First-principles data

| compound | case | functional | remark | isotropic component of the ¹⁷⁷Hf hyperfine tensor [MHz] | dipolar ¹⁷⁷Hf hyperfine coupling constant T (A∥ = a_iso + 2T) [MHz] |
|---|---|---|---|---|---|
| baddeleyite-type HfO2 | Se_O defect, charge -1, spin 1/2, on the O site with 3 Hf at a mean 2.08 Å, about C1 symmetry, nucleus: Hf with 7 O at 2.05 to 2.24 Å, 3.48 Å from the atom with the most spin | r²SCAN on HSE06 geometries | hardly checked against measurements for such a metal; the orbital term is left out, and may be large; the isotropic part lacks core polarization | 5.24 | -0.33 |